With vdW-DF3-opt2, we obtain for AsB$_{4}$N$_{3}$ [#215] an energy of mixing from BN and BAs in the F-43m structure of 672.7 meV/atom.